Simulation summary

## Na2CuFeO4 (P42/m)
r²SCAN+U results
ΔH_f: -1.4 eV/atom

## TaO(AsO4) (Cmc21)
DFT-r2SCAN results
ΔH_f: -2.2 eV/atom

## Cs2NaYBr6 (I4/m)
r²SCAN+rVV10 results
ΔH_f: -2.1 eV/atom

## PbTiF6 (Fm-3m)
DFT-r2SCAN results
ΔH_f: -3.3 eV/atom

## MgBeO2 (P-4m2)
DFT-r2SCAN results
ΔH_f: -2.8 eV/atom

## RhPdPt2 (P4/mmm)
DFT-PBE results
ΔH_f: 0.0 eV/atom

## Ti2Nb7Se (C2/m)
DFT-r2SCAN results
ΔH_f: -0.2 eV/atom

## NaHg (Fd-3m)
DFT-r2SCAN results
ΔH_f: -0.2 eV/atom
expt.: NaHg (phase not stated): formation enthalpy -11.3 kcal/mol (298 K)

## V2O(BO3) (Pnma)
DFT-r2SCAN results
ΔH_f: -2.6 eV/atom

## Rb2SnGeF6 (Pm)
rev-vdW-DF2 results
ΔH_f: -2.6 eV/atom

## ScMgIn (P3m1)
DFT-r2SCAN results
ΔH_f: -0.3 eV/atom

## Li3Fe5S8 (P1)
DFT-r2SCAN results
ΔH_f: -0.8 eV/atom

## PbGeF8 (R-3)
DFT-r2SCAN results
ΔH_f: -2.3 eV/atom

## K2SbBr6 (P21/c)
DFT-r2SCAN results
ΔH_f: -1.2 eV/atom

## ZnMn2O3 (P-3m1)
DFT-r2SCAN results
ΔH_f: -1.8 eV/atom

## KN2 (I4/mmm)
DFT-r2SCAN results
ΔH_f: -0.2 eV/atom

## KFeAs (P4/nmm)
DFT-PBE results
ΔH_f: -0.3 eV/atom

## Rb2NaLuF6 (Fm-3m)
DFT-HSE06 results
ΔH_f: -3.4 eV/atom

## K2PtI6 (R-3)
r²SCAN+rVV10 results
ΔH_f: -0.9 eV/atom

## RbV2OTe2 (P4/mmm)
r²SCAN+rVV10 results
ΔH_f: -1.4 eV/atom

## KAsO2 (Pbcm)
DFT-PBE results
ΔH_f: -1.5 eV/atom

## ScHS (P-6m2)
DFT-r2SCAN results
ΔH_f: -1.6 eV/atom

## PdAuSb4 (P21/c)
DFT-r2SCAN results
ΔH_f: -0.2 eV/atom

## rock-salt MgO
DFT-r2SCAN results
ΔH_f: -3.0 eV/atom
expt.: formation enthalpy -601.6 kJ/mol

## KVP2S7 (C2)
DFT-PBE results
ΔH_f: -0.6 eV/atom

## KFe3O5 (R32)
PBE+U results
ΔH_f: -1.7 eV/atom

## KNi2S2 (I4/mmm)
DFT-r2SCAN results
ΔH_f: -0.7 eV/atom

## NpMn2Si2 (I4/mmm)
DFT-r2SCAN results
ΔH_f: -0.6 eV/atom

## rock-salt AgCl
DFT-PBE results
ΔH_f: -0.5 eV/atom
expt.: formation enthalpy -127 kJ/mol (cubic, 298 K)

## NaLi3Cl4 (Cmmm)
HSEsol results
ΔH_f: -2.0 eV/atom

## Cs6V2Br5F7 (Amm2)
r²SCAN+U results
ΔH_f: -2.5 eV/atom

## Mo4CrGeB2 (I4/mcm)
DFT-r2SCAN results
ΔH_f: -0.3 eV/atom